Calculations on MoO9Re2 in No. 123 with MACE-MPA-0 (machine-learned potential) (remark: without LO-TO splitting) yield an ω_max(Γ) of 716 cm-1.